{"formula": "(11-20) Zr3N2 surface", "sg": "No. 160", "case": "slab thickness = 4.8 Å", "xc": "HSE06", "work function [eV]": 3.2}
{"formula": "KBaBi", "case": "(11-20) film, about 12 Å thick", "xc": "GGA-PBEsol", "work function [eV]": 2.7}
{"formula": "(100) CaAgCuSi2 surface", "sg": "No. 119", "case": "slab thickness = 4.1 Å", "xc": "r²SCAN+rVV10+SOC", "work function [eV]": 3.6}
{"formula": "NbMo2Se4Te2", "case": "Cr substituting for Mo (next to 6 Se) in a sheet, 1 in 6", "xc": "r²SCAN", "remark": "doubtful: the cells may differ in a second way, such as a distortion that only some of them made, so their differences needn't come from the stated change", "work function [eV]": 5.4}
{"formula": "(11-20) YScAu2Ge2 surface", "sg": "No. 156", "case": "slab thickness = 6.5 Å", "xc": "GGA-PBEsol", "work function [eV]": 4.4}
{"formula": "(110) ZrIr2Zn surface", "sg": "No. 225", "case": "slab thickness = 6.6 Å", "xc": "r²SCAN-L", "work function [eV]": 4.4}
{"formula": "(11-20) UCuGe surface", "sg": "No. 187", "case": "slab thickness = 6.1 Å", "xc": "HSE06", "work function [eV]": 3.9}
{"formula": "(11-20) PtAuAg2 surface", "sg": "No. 166", "case": "slab thickness = 8.4 Å", "xc": "r²SCAN+rVV10", "work function [eV]": 4.6}
{"formula": "IrGaAl4", "sg": "I41/amd", "case": "(010) surface, 8.4 Å film", "xc": "HSE06", "work function [eV]": 4.5}
{"formula": "(101) FeRh3Al2 surface", "sg": "No. 123", "case": "slab thickness = 11.2 Å", "xc": "HSE06", "work function [eV]": 4.1}
{"formula": "(110) NiCu4Al5 surface", "sg": "No. 123", "case": "slab thickness = 8.3 Å", "xc": "r²SCAN+rVV10", "work function [eV]": 4.7}
{"formula": "(100) ScRh2Si2 surface", "sg": "No. 139", "case": "slab thickness = 7.9 Å", "xc": "BLYP", "work function [eV]": 4.1}
{"formula": "(0001) ilmenite cobalt metatitanate surface", "case": "slab thickness = 9.2 Å", "xc": "GGA-PBEsol", "work function [eV]": 4.8}
{"formula": "(001) AuAl surface", "sg": "No. 129", "case": "slab thickness = 10.5 Å", "xc": "HSE06", "work function [eV]": 4.1}
{"formula": "(100) Au2Zn3 surface", "sg": "No. 43", "case": "slab thickness = 9.2 Å", "xc": "GGA-PBEsol", "work function [eV]": 4.8}
{"formula": "(110) Pd8Si2P surface", "sg": "No. 12", "case": "slab thickness = 3.9 Å", "xc": "HSE06", "work function [eV]": 4.6}